formula, space group, method, E_f [eV per atom]
SmCuAl, "P-62m, hexagonal", PBEsol, -0.41
Al2BiSb, "I-42d, tetragonal", r2SCAN+rVV10, -0.10
Ra3WO6, Fm-3m, r2SCAN, -2.73
Al4Se3, "Pnnm, orthorhombic", r2SCAN+rVV10, -0.46